low-density amorphous InGaZnO4 (5.24 g/cm³), O atom (neighbours Ga at 1.84 Å (which has 3 O), Ga at 1.85 Å (4 O), Zn at 2.13 Å (4 O); 3.32 Å from the defect) at an O vacancy (charge +1; the missing O was bonded to 2 Ga and 1 Zn; nearest metals Ga at 1.8 Å, Zn at 2.1 Å, Ga at 2.7 Å, Zn at 3.1 Å and Zn at 3.6 Å) | HSE06 on r2SCAN geometries (remark: not checked against measurements; a learned potential made the glass; this form is never the stable one in HSE06) | isotropic ¹⁷O hyperfine coupling: -42.7 MHz | principal ¹⁷O hyperfine value (smallest in size): -32.3 MHz | principal ¹⁷O hyperfine value (middle in size): -32.8 MHz | principal ¹⁷O hyperfine value (largest in size): -62.9 MHz
α-cristobalite SiO2(101) with 4.9 single silanols per nm², Hf atom (in C10H26HfN3; bonded to 3 N, and to 2 O of the surface) of the adsorbed product of the step O-Hf(NEt2)3* → O-Hf(NHEt)(NEt2)2* + CH2=CH2 (earlier: Hf(NEt2)4 binds at O-H and loses NEt2 as HNEt2), coverage 0.61 per nm² | r2SCAN on r2SCAN+rVV10 geometries (remark: the product may have lower forms) | Bader charge of Hf (ground state): 2.44 e | Bader charge of Hf (with the core hole, counting its charge): 2.47 e | adsorbate's gain of Bader electrons with the core hole (which overstates the charge transfer): 0.21